First-principles data

RPBE//rev-vdW-DF2 run on reaction Ru(cymene)(tmm)* → Ru(cyclo[C(C(CH3)2)CHCHC(CH3)CHCH])(tmm)* + H* on Ru(0001) precovered with 1.9 tmm per nm², 1.59 nm² cell, cymene: p-cymene, tmm: trimethylenemethane (remark: the barrier may be too high, as the path starts above the reactants' lowest state; any barrier to entering the layer is left out) finished: energy of the transition state relative to the gas-phase reactant = 3.75 eV
r2SCAN+rVV10//rev-vdW-DF2 run on adsorbed HCOOH → adsorbed HCOO + adsorbed H on Ir(111) bearing 2.5 Me-amd ligands per nm², 1.61 nm² cell, Me-amd: N,N'-dimethylacetamidinate (remark: the same calculation in rev-vdW-DF2 missed its lab check on clean surfaces' barriers; the barrier may be too high, as the path starts above the reactants' lowest state; any barrier to entering the layer is left out) finished: energy of the transition state relative to the gas-phase reactant = -0.65 eV
rev-vdW-DF2 run on decomposition of adsorbed Mo(C6H6)2 to adsorbed Mo(C6H6) and adsorbed C6H6 on the Mo(321) surface (remark: this method missed its lab check; close to its periodic image, so may depend on the cell's size; the barrier may be too low, as DFT didn't follow the whole path; DFT didn't follow the whole path; an earlier saddle may be higher) finished: energy of the transition state relative to the gas-phase reactant = -5.18 eV